formula & symmetry & theory & volume [Å³ per atom] \\
\hline
FePd$_3$ intermetallic & I4/mmm, No. 139 & DFT-PBEsol & 14.0 \\